Simulation summary

Ti2NiO5 in Cmcm, orthorhombic by HSE06 => a-axis lattice constant 3.769 angstrom, lattice parameter b 9.568 angstrom, c 9.948 angstrom, ρ 4.341 g cm⁻³, mean nearest-neighbour distance 1.876 angstrom, minimum nearest-neighbour distance 1.789 angstrom
M'-yttrium tantalate in P2/c, monoclinic, Se_O center (4-fold site), x_Se = 6.25% by HSE06 => a-axis lattice constant 5.221 angstrom, lattice parameter b 6.091 angstrom, c 5.323 angstrom, mean separation between the doped site and its nearest neighbour (NN) 2.481 angstrom, lattice volume change on a per-atom basis 13.48 %
Al5GaAs5Sb in Pm, monoclinic by r2SCAN => a-axis lattice constant 7.051 angstrom, lattice parameter b 4.072 angstrom, c 9.969 angstrom
Mo3N2 in R-3m by r2SCAN => a-axis lattice constant 2.850 angstrom, c 23.89 angstrom
OsNbLi2O6 in R-3, rhombohedral, Te_Os center, 1 out of 4 by r2SCAN (remark: not the ground state) => a-axis lattice constant 5.132 angstrom, c 13.62 angstrom, average distance from the dopant site to its 6 nearest neighbors 1.922 angstrom, lattice volume change on a per-atom basis 0.411 %
CoCr2 in I4/mmm, tetragonal by r2SCAN => a-axis lattice constant 2.423 angstrom, c 11.12 angstrom, ρ 8.286 g cm⁻³, mean nearest-neighbour distance 2.423 angstrom, minimum nearest-neighbour distance 2.423 angstrom
ZrPbTl2Se4 in C2/c, monoclinic, Hf_Zr center, 1 out of 4 by r2SCAN => a-axis lattice constant 16.05 angstrom, lattice parameter b 8.550 angstrom, c 7.087 angstrom, average distance from the dopant site to its 6 nearest neighbors 2.698 angstrom, lattice volume change on a per-atom basis -0.169 %
CuNi6Ge in P-6m2, hexagonal, Fe_Ni center (site 1 of 2), 1 out of 18 by PBEsol => a-axis lattice constant 4.967 angstrom, c 4.045 angstrom, average distance from the dopant site to its 12 nearest neighbors 2.487 angstrom, lattice volume change on a per-atom basis 0.483 %
chalcopyrite CuGaSe2 in I-42d, Pt substituting for Cu, 10% Pt by r2SCAN => a-axis lattice constant 5.648 angstrom, c 11.01 angstrom, average distance from the dopant site to its 4 nearest neighbors 2.479 angstrom, lattice volume change on a per-atom basis 0.651 %
ZnFr2Te2 in C2/c, monoclinic by r2SCAN => a-axis lattice constant 10.77 angstrom, lattice parameter b 15.61 angstrom, c 7.235 angstrom
InCu2Au3 in Cmmm, orthorhombic by r2SCAN => a-axis lattice constant 4.339 angstrom, lattice parameter b 13.08 angstrom, c 6.845 angstrom, ρ 14.24 g cm⁻³, mean nearest-neighbour distance 2.688 angstrom, minimum nearest-neighbour distance 2.637 angstrom
Nb2W3Si3C8 in P3m1, In substituting for Nb (site 1 of 2), 25% In by r2SCAN => a-axis lattice constant 3.183 angstrom, c 22.50 angstrom, average distance from the dopant site to its 4 nearest neighbors 2.188 angstrom, lattice volume change on a per-atom basis 0.832 %
NiPt5P in P4/mmm, tetragonal, Fe_Ni center, 1 out of 4 by PBEsol (remark: doubtful) => a-axis lattice constant 3.858 angstrom, c 6.845 angstrom, average distance from the dopant site to its 12 nearest neighbors 2.750 angstrom, lattice volume change on a per-atom basis 0.504 %
Mg3Pt3Al2 in P63/mcm, Cd substituting for Al, 1 in 8 by r2SCAN => a-axis lattice constant 7.647 angstrom, c 5.282 angstrom, average distance from the dopant site to its 8 nearest neighbors 2.779 angstrom, lattice volume change on a per-atom basis 1.648 %
MgCd2Hg4Te7 in Cm, Se substituting for Te (next to 3 Cd and 1 Hg), 1 in 21 by r2SCAN => a-axis lattice constant 20.10 angstrom, lattice parameter b 4.629 angstrom, c 11.30 angstrom, average distance from the dopant site to its 4 nearest neighbors 2.697 angstrom, lattice volume change on a per-atom basis -0.920 %
ordered In0.75Al0.25As0.25Sb0.75 in Pmm2, orthorhombic, Cd_Al center, 1 out of 4 by r2SCAN => a-axis lattice constant 4.463 angstrom, lattice parameter b 8.971 angstrom, c 6.397 angstrom, average distance from the dopant site to its 4 nearest neighbors 2.751 angstrom, lattice volume change on a per-atom basis 0.871 %